{"formula": "TiCl4 on the CH3CH(CH2)CH3-modified Al3Ti(110) slab (aluminum termination, initial CH3CH(CH2)CH3 surface density 3.6 per nm²)", "case": "surface cell area 1.4 nm²", "xc": "rev-vdW-DF2", "remark": "a rough estimate, and no saddle", "penetration barrier through the adlayer, relative to the gas-phase molecule [eV]": 0.47}
{"formula": "IrCl3 adsorbed on Si-terminated IrSi(011) (axes b < a < c) carrying 7.6 preadsorbed Cl per nm²", "case": "surface cell area 1.57 nm²", "xc": "RPBE//rev-vdW-DF2", "remark": "a rough estimate, and no saddle; the path's top lies elsewhere", "penetration barrier through the adlayer, relative to the gas-phase molecule [eV]": 2.88}
{"formula": "H2 on Mo(321) with 10.8 preadsorbed F atoms per nm²", "case": "surface cell area 1.11 nm²", "xc": "rev-vdW-DF2", "remark": "a rough estimate, and no saddle", "penetration barrier through the adlayer, relative to the gas-phase molecule [eV]": 0.44}
{"formula": "Al(CH3CH(CH2)CH3)3 adsorbed on Al-terminated θ-CuAl2(001) precovered with 7.1 Cl per nm²", "case": "1.83 nm² cell", "xc": "r2SCAN+rVV10//rev-vdW-DF2", "remark": "a rough estimate, and no saddle; the path's top lies elsewhere", "penetration barrier through the adlayer, relative to the gas-phase molecule [eV]": 0.54}
{"formula": "adsorbed Ir(C2H4)2(acac) on iridium (211) carrying 7.7 CO/nm²", "case": "1.82 nm² cell, acac: acetylacetonate", "xc": "RPBE//rev-vdW-DF2", "remark": "a rough estimate, and no saddle; the path's top lies elsewhere", "penetration barrier through the adlayer, relative to the gas-phase molecule [eV]": 3.64}
{"formula": "adsorbed Rh(C2H4)2(acac) on rhodium (111) carrying 6.4 CH3/nm²", "case": "1.57 nm² cell, acac: acetylacetonate", "xc": "optB88-vdW//rev-vdW-DF2", "remark": "a rough estimate, and no saddle; the path's top lies elsewhere", "penetration barrier through the adlayer, relative to the gas-phase molecule [eV]": 0.34}
{"formula": "SiH3CH3 adsorbed on Ru/Si-terminated CsCl-type RuSi(110) precovered with 8.2 CH3 per nm²", "case": "surface cell area 0.97 nm²", "xc": "rev-vdW-DF2", "remark": "a rough estimate, and no saddle; the path's top lies elsewhere", "penetration barrier through the adlayer, relative to the gas-phase molecule [eV]": 0.45}
{"formula": "Al(CH3)3 on Al/Rh-terminated RhAl(110) with 3.0 preadsorbed PF3 per nm²", "case": "surface cell area 1.01 nm²", "xc": "RPBE//rev-vdW-DF2", "remark": "a rough estimate, and no saddle", "penetration barrier through the adlayer, relative to the gas-phase molecule [eV]": 0.53}
{"formula": "Ni(Me-amd)2 adsorbed on Al/Ni-terminated NiAl(110) precovered with 5.5 C2H5 per nm²", "case": "1.64 nm² cell, Me-amd: N,N'-dimethylacetamidinate", "xc": "rev-vdW-DF2", "remark": "a rough estimate, and no saddle", "penetration barrier through the adlayer, relative to the gas-phase molecule [eV]": 1.09}
{"formula": "MoBr4 on Si-terminated tetragonal MoSi2(112) with 6.5 CH3 nm⁻² preadsorbed", "case": "surface cell area 1.24 nm²", "xc": "rev-vdW-DF2", "remark": "the layer has a lower arrangement that the search missed; may include a further rebuilding of the surface; a rough estimate, and no saddle; the path's top lies elsewhere", "penetration barrier through the adlayer, relative to the gas-phase molecule [eV]": 0.45}